Simulation summary

Q: What does evGW0@r²SCAN give for CH4N2O (Pnma)?
A: The calculated smallest direct gap is 8.223 eV.

Task: estimate the GGA-PBEsol result for HgCdBeTe3 (P3m1).
Answer: elastic Debye temperature 175.1 K

Task: estimate the evGW0@r²SCAN result for C6H8N2 (P2_1/c) (under 6 GPa pressure).
Answer: calculated smallest direct gap 5.057 eV

Task: estimate the DFT-LDA result for GaNi6Mn (P4/mmm).
Answer: density of states within about 0.2 eV of the Fermi level 1.255 states/eV per atom, spin polarisation near the Fermi level 9.51 % and largest spin moment on one atom 2.694 μB

Task: estimate the r²SCAN result for Sn2Co (I4/mcm) (uniaxial [100] strain of +3%, laterally clamped).
Answer: mean distance to the nearest neighbour 2.721 Å, shortest distance from Sn to its first shell of neighbours 2.723 Å and longest distance from Sn to its first shell of neighbours 3.472 Å

Task: estimate the GGA-PBEsol result for CoMn3Y2Si4 (P-4m2).
Answer: density of states within about 0.2 eV of the Fermi level 0.700 states/eV per atom, spin polarisation near the Fermi level -42.77 %, shear modulus (Hill average) 75.13 GPa, Young's modulus (Hill average) 192.7 GPa, elastic constant C11 217.4 GPa and elastic constant C12 117.1 GPa

Task: estimate the rVV10 result for C8H6Se2 (P2_1/c).
Answer: shear modulus (Hill average) 4.15 GPa, Young's modulus (Hill average) 11.28 GPa and Poisson's ratio (Hill average) 0.358

Task: estimate the r²SCAN result for Ni3Sr4As (Pmm2).
Answer: density 4.732 g/cm³, mean distance to the nearest neighbour 2.676 Å, lattice constant a 4.272 Å, lattice constant b 4.543 Å, lattice constant c 10.88 Å and mean distance from the As site to its 2 nearest neighbours 2.345 Å

Task: estimate the GGA-PBEsol result for Al3InSb2As2 (R3m).
Answer: calculated band gap 0.00 eV

Task: estimate the r²SCAN result for AgK5O2Se (P4/mmm) (uniaxial [001] strain of +2%, laterally clamped).
Answer: mean electron mass 0.63 m_e

Task: estimate the v2-sregTM result for Ir2SrBa3O9 (P-3m1).
Answer: density of states within about 0.4 eV of the Fermi level 0.352 states/eV per atom, spin polarisation near the Fermi level -46.41 % and largest spin moment on one atom 1.141 μB

Q: What does rev-vdW-DF2 give for NaPb2F5 (I4/mmm)?
A: The density is 6.347 g/cm³, the mean distance to the nearest neighbour is 2.366 Å, the lattice constant a is 4.557 Å and the mean distance from the Na site to its 12 nearest neighbours is 2.937 Å.

Q: What does GGA-PBEsol give for Cd6S2Se3Te (Cm) (-0.8% isotropic strain within the (001) plane)?
A: The calculated smallest direct gap is 0.239 eV.

Task: estimate the r²SCAN result for Hg3SnS4 (Amm2).
Answer: density of states within about 0.4 eV of the Fermi level 0.185 states/eV per atom

Task: estimate the r²SCAN result for SbCl5 (P6_3/mmc) (remark: doubtful).
Answer: hole mass (harmonic mean over directions) 4.594 m_e

Task: estimate the PET-OMat-S (machine-learned potential) result for Zr4FeGa (P4/mcc).
Answer: lowest optical phonon at the zone centre (negative if imaginary) 97.01 cm⁻¹